Calculated properties

formula	symmetry	system	theory	remark	result
ScZrIrAg	F4̄3m	(110) facet, 7.0 Å film	optB88-vdW	-	electronic DOS in a window of about ±0.2 eV centered on the Fermi energy 0.767 states/eV per atom
Zr3Au2Al	I41/amd	neutral Zr-on-Al antisite, 48-atom cell, from the pure elements	AM05	doubtful: it includes the strain energy of another functional's geometry	defect formation energy 1.45 eV
BaPt2Au3	P6/mmm	neutral Ba vacancy, 36-atom cell	AM05	-	electronic DOS in a window of about ±0.4 eV centered on the Fermi energy 0.492 states/eV per atom
TiRu₂Si	Fm3̄m	-	r2SCAN	-	average volume per atom 13.2 A^3/atom
CsCdInP₂	C2/m	(100) facet, 20.5 Å film	r2SCAN	-	surface energy σ 0.29 J/m2
wurtz-stannite Ag₂CdGeS₄	-	substitutional Bi on the Ge site (BiGe), 1 in 4	r2SCAN+D3(BJ)-ATM	-	net spin magnetisation per cell 1 μB; largest atomic spin magnetic moment 0.175 μB
AlGa₃Ge₄O₁₄	P1	-	r2SCAN	-	ΔE_mix vs. C2/c Al₂Ge₂O₇ and C2/c Ga₂Ge₂O₇ 1.344 meV atom⁻¹
Ga7AlN5P3	Pm	neutral N interstitial, 32-atom cell, from the pure elements	PET-OMat-S (machine-learned potential)	doubtful	defect formation energy 2.21 eV
Ba₂MgCu₃As₄	P4̄m2	neutral Cu vacancy (VCu) (5-fold site), 30-atom cell	r2SCAN	-	electronic DOS in a window of about ±0.4 eV centered on the Fermi energy 0.278 states/eV per atom
RbY2TlS4	P-6m2	(11-20) surface, 4.0 Å film	PBEsol	-	electron affinity (EA) 2.55 eV
YPd4Sb2	P42/mnm	(001) surface, 8.6 Å film	PBEsol	-	electron work function 4.59 eV
CdSiP₂ (cadmium silicon phosphide)	I4̄2d	substitutional Zn on the Si site (ZnSi), 1 in 8	TM	doubtful: it includes the strain energy of another functional's geometry	energy of substitution 2.08 eV
Si (silicon)	Ia3̄	As at a substitutional site (AsSi), 1 in 64	r2SCAN	-	energy of substitution 0.35 eV
SrY₄Se₅	R3̄m	neutral Y vacancy (VY) (site 1 of 2), 30-atom cell, from the pure elements	HSE06	doubtful: it includes the strain energy of another functional's geometry	defect formation energy 0.62 eV
ordered Ta₀.₂₅Nb₀.₇₅Se₂	Imm2	-	r2SCAN+D3(BJ)	-	volumetric mass density 6.785 g/cm³; mean NN distance 2.590 Å; a-axis length 3.452 Å; unit-cell parameter b 25.82 Å; cell parameter along the c axis 5.994 Å; average distance between Ta and its 6 nearest neighbours 2.592 Å
Al₃B₃P₄As₂	Cm	substitutional In on the B site (InB) (next to 1 As and 3 P), 1 in 6	r2SCAN+D3(BJ)+SOC	-	energy of substitution -0.56 eV
SrZnBiH	P3m1	-	HSE06	-	calculated VBM–CBM gap 1.06 eV
Rh₅Co₈Ni₃	P3m1	substitutional Fe on the Co site (FeCo) (site 4 of 8), 12.5% Fe	r2SCAN	-	a-axis length 2.586 Å; cell parameter along the c axis 32.94 Å; ⟨d⟩ from the doped site to its 12 NNs 2.576 Å; volume change per atom 0.591 %
Hf₄CuZn₃	P4/mmm	neutral Hf vacancy (VHf) (14-fold site), 32-atom cell	r2SCAN	-	mean outward NN displacement Δr around the defect -0.133 Å; largest displacement magnitude among host-lattice atoms 0.259 Å
Sr2NiO3Cl	-	(100) film, about 8 Å thick, with Co for the outermost Ni	r2SCAN	-	electron work function 4.43 eV
Pd₂Ge₂S₄TeSe	Cm	-	r2SCAN+rVV10	-	average distance between Se and its 3 nearest neighbours 2.424 Å; average distance between Te and its 3 nearest neighbours 2.580 Å
La₅SnTe₄	I4/m	(110) facet, 14.4 Å film	r2SCAN+SOC	-	electronic DOS in a window of about ±0.2 eV centered on the Fermi energy 0.567 states/eV per atom
In₂BSb₃	I4̄m2	(100) facet, 4.2 Å film	PBEsol	-	VBM depth below vacuum 4.19 eV
L21 PrAu₂In	-	(110) facet, 5.0 Å film	LDA	-	net magnetization 0.69 μB per atom